Calculations on a Ga atom (bonded to 5 O; to 4 O without the defect; 2.81 Å from the defect) at interstitial H (charge -1; as a hydroxyl; nearest metals Zn at 2.4 Å, Zn at 2.5 Å, Ga at 2.8 Å, Ga at 2.9 Å and Zn at 2.9 Å) in amorphous 1:3:6 indium-gallium-zinc oxide with DFT (r2SCAN) (remark: not checked against measurements; a learned potential made the glass; it may ionize in a larger cell; metals trap two of the electrons, and in HSE06 such forms are almost never as stable as charge +1; without the cell's charged background, about 0.2 eV higher per unit of positive charge; with the core hole its sign may differ) yield a ΔE_B(Ga 1s, initial state) with respect to the pristine-film Ga average of -0.11 eV and a Ga 1s binding energy shift in the initial-state approximation, relative to the same atom without the defect of -0.08 eV.
With DFT (r2SCAN), we obtain for a Ga atom (bonded to 4 O; to 6 O without the defect; 2.09 Å from the defect) at an O vacancy (charge +2; the missing O was bonded to 2 Ga and 1 Zn; nearest metals Ga at 1.8 Å, Zn at 2.0 Å, Ga at 2.1 Å, Ga at 3.3 Å and Ga at 3.7 Å) in amorphous InGaZnO4 with a low mass density of 5.53 g cm⁻³ (remark: not checked against measurements; a learned potential made the glass; without the cell's charged background, about 0.2 eV higher per unit of positive charge; with the core hole its sign may differ) a ΔE_B(Ga 1s, initial state) with respect to the pristine-film Ga average of 0.60 eV and a Ga 1s binding energy shift in the initial-state approximation, relative to the same atom without the defect of 0.56 eV.
With DFT (r2SCAN), we obtain for a Ga atom (bonded to 4 O; 3.57 Å from the defect) at an O vacancy (charge 0; the missing O was bonded to 2 In and 1 Ga; nearest metals In at 1.6 Å, In at 1.8 Å, Ga at 2.2 Å, Ga at 3.6 Å and Ga at 3.7 Å) in amorphous indium-gallium oxide (1:1 In:Ga) (remark: not checked against measurements; a learned potential made the glass; with the core hole its sign may differ) a ΔE_B(Ga 1s, initial state) with respect to the pristine-film Ga average of 0.37 eV and a Ga 1s binding energy shift in the initial-state approximation, relative to the same atom without the defect of 0.17 eV.
Calculations on a Ga atom (bonded to 5 O; to 4 O without the defect; 3.29 Å from the defect) at interstitial H (charge -1; as a hydroxyl; nearest metals In at 2.6 Å, Ga at 2.6 Å, In at 2.6 Å, Ga at 2.9 Å and Ga at 3.3 Å) in amorphous In-Ga-Zn oxide (In:Ga:Zn = 1:2:1) with DFT (r2SCAN) (remark: not checked against measurements; a learned potential made the glass; metals trap two of the electrons, and in HSE06 such forms are almost never as stable as charge +1; includes a lasting rearrangement of the glass; without the cell's charged background, about 0.2 eV higher per unit of positive charge; with the core hole its sign may differ) yield a ΔE_B(Ga 1s, initial state) with respect to the pristine-film Ga average of 0.10 eV and a Ga 1s binding energy shift in the initial-state approximation, relative to the same atom without the defect of -0.19 eV.